vanadium chloride (VCl₃), ultrathin sheet by RPBE → ω_max(Γ) of the simulation cell 344.6 cm^-1, highest spin magnetic moment among all atomic sites 1.998 μB
tetragonal ordered Cd₀.₅Hg₀.₅Te in No. 115 by r²SCAN → ω_max(Γ) of the simulation cell 144.2 cm^-1, energy relative to the composition-weighted average of CdTe and HgTe in their F4̄3m forms 5.098 meV/atom
cubic ordered CdTe₀.₇₅Se₀.₂₅ in No. 215 by r²SCAN → ω_max(Γ) of the simulation cell 161.4 cm^-1, energy relative to the composition-weighted average of CdTe and CdSe in their F4̄3m forms 10.86 meV/atom
cubic lithium cadmium chloride (Li₂CdCl₄) in No. 227 by PBE → ω_max(Γ) of the simulation cell 322.5 cm^-1, VRH Poisson's ratio 0.346, longitudinal sound speed in the polycrystalline material 3.901 km/s, speed of sound (shear waves, polycrystal) 1.893 km/s, Debye temperature (elastic) 225.1 K
orthorhombic SnGeSi₆O₁₆ in No. 71 by rigid-ion Morse (force field) → ω_max(Γ) of the simulation cell 1032 cm^-1, energy relative to the composition-weighted average of GeSi₃O₈ and SnSi₃O₈ in their Cmmm forms 5.238 meV/atom
tetragonal ordered InSb₀.₅As₀.₅ in No. 115 by WC → ω_max(Γ) of the simulation cell 197.7 cm^-1, energy relative to the composition-weighted average of InSb and InAs in their F4̄3m forms 21.10 meV/atom
Al4PSb3 in Pmm2 by PET-OMAD-S (machine-learned potential) → ω_max(Γ) of the simulation cell 390.5 cm^-1
cubic potassium rubidium sodium telluride (KRb₃Na₄Te₄) in No. 215 by PBEsol → ω_max(Γ) of the simulation cell 142.1 cm^-1, modulus of rigidity (Hill average) 1.95 GPa, Hill-averaged Young's modulus 5.60 GPa, VRH Poisson's ratio 0.440
orthorhombic InGaAsSb in No. 25 by PET-MAD-S 1.6 (machine-learned potential) → ω_max(Γ) of the simulation cell 226.4 cm^-1, energy relative to the composition-weighted average of In₂AsSb and Ga₂AsSb in their P4̄m2 forms 18.82 meV/atom
cubic ordered Na₀.₇₅Li₀.₂₅Cl in No. 221 by r²SCAN → ω_max(Γ) of the simulation cell 226.1 cm^-1
rocksalt NaF by PET-MAD-S 1.6 (machine-learned potential) → ω_max(Γ) of the simulation cell 308.9 cm^-1
AlNbO4 in Cmc21 by PBE → ω_max(Γ) of the simulation cell 942.4 cm^-1
tetragonal BaTiO₃ by PBE → ω_max(Γ) of the simulation cell 749.6 cm^-1
Zn2TeS in P-4m2 by Stillinger-Weber (force field) → ω_max(Γ) of the simulation cell 423.3 cm^-1, energy relative to the composition-weighted average of ZnTe and ZnS in their F4̄3m forms 46.34 meV/atom
orthorhombic CsAuICl₂ in No. 69 by MACE-MPA-0 (machine-learned potential) → ω_max(Γ) of the simulation cell 315.7 cm^-1
tetragonal hafnium zirconium titanium oxide (Hf₂ZrTiO₈) in No. 111 by PBEsol → ω_max(Γ) of the simulation cell 730.2 cm^-1
monoclinic hafnium zirconium titanium oxide (HfZrTi₂O₈) in No. 5 by PBEsol → ω_max(Γ) of the simulation cell 835.4 cm^-1, energy relative to the composition-weighted average of HfTiO₄ and ZrTiO₄ in their C2 forms 0.695 meV/atom
ZrSnSi2O8 in Immm by rigid-ion Morse (force field) → ω_max(Γ) of the simulation cell 1010 cm^-1, energy relative to the composition-weighted average of SnSiO₄ and ZrSiO₄ in their Cmmm forms 2.254 meV/atom
tetragonal sodium telluride (Na₂Te) in No. 139 by PBE → ω_max(Γ) of the simulation cell 195.6 cm^-1
orthorhombic SrCaTiRuO₆ in No. 47 by SevenNet-l3i5 (machine-learned potential) → ω_max(Γ) of the simulation cell 777.1 cm^-1
Sr4Au4AsPBi2 in Imm2 by PET-OMat-S (machine-learned potential) → ω_max(Γ) of the simulation cell 184.2 cm^-1, energy relative to the composition-weighted average of Sr₂Au₂AsBi and Sr₂Au₂PBi in their P6̄m2 forms -1.147 meV/atom
cubic ordered Zn₀.₇₅Cd₀.₂₅S in No. 215 by PBEsol → ω_max(Γ) of the simulation cell 321.1 cm^-1
BiSbS₃, ultrathin sheet by PET-MAD-S 1.6 (machine-learned potential) → ω_max(Γ) of the simulation cell 327.9 cm^-1, mixing energy relative to isostructural Sb₂S₃ and Bi₂S₃ sheets 7.558 meV/atom
tetragonal sodium silver rhenium oxide (NaAgRe₂O₈) in No. 82 by PBEsol → ω_max(Γ) of the simulation cell 939.6 cm^-1, energy relative to the composition-weighted average of AgReO₄ and NaReO₄ in their I41/a forms 0.092 meV/atom, orientationally averaged effective hole mass (harmonic average) 4.966 m₀